Computed values

[AFQMC on cohesion (against r²SCAN)] BeMoN2 (space group No. 160): correction by AFQMC to the cohesive energy = 0.19 eV per atom
[hybrid DFT (HSE06)] CsVWO6 (space group No. 9): volume = 14.7 Å³ per atom
[r²SCAN+U] CuCd4O5 (space group No. 2): calculated least direct gap = 0.35 eV
[r²SCAN+U+rVV10] Fe3TeI4 (space group No. 198): volume = 36.0 Å³ per atom
[r²SCAN+U] La2NiMnO6 (space group No. 2): shear modulus = 52 GPa, Young's modulus = 138 GPa
[r²SCAN+rVV10] Mn2Sc2S5 (space group C2/m): largest atomic moment = 4.29 μB, magnetisation = 0.00 T, lead of parallel spins over the best other order = -24 meV per magnetic atom
[DFT (r2SCAN)] Pt2ZnGa (space group No. 139): shear modulus = 50.5 GPa, Young's modulus = 139 GPa
[r²SCAN+rVV10] Sc2ZrTe5 (space group No. 12), spin-unpolarized: volume = 30.7 Å³ per atom
[DFT (r2SCAN)] ScMgMn2Ge2 (space group No. 99): shear modulus = 56 GPa, Young's modulus = 135 GPa
[DFT (r2SCAN)] Ga2MoO5 (space group No. 15) (remark: the magnetic order is undecided): magnetic moment = 0.05 μB per atom
[DFT (r2SCAN)] Na3Mg3Hf7TaN14 (space group No. 146): bulk modulus = 183 GPa
[DFT (r2SCAN)] MnFeSe2 (space group I-42d): magnetic moment = 0.25 μB per atom
[hybrid DFT (HSE06)] MgBe(SeO4)2 (space group No. 81): calculated least direct gap = 6.34 eV
[r²SCAN+rVV10] TmWO3(PO4) (space group No. 4): density = 6.68 g/cm³, energy above competing phases = 54 meV/atom
[DFT (r2SCAN)] BaV3NS4 (space group No. 6): calculated band gap = 0.00 eV
[DFT (r2SCAN)] Hf2TiNi9 (space group No. 166): shear modulus = 95 GPa, Young's modulus = 247 GPa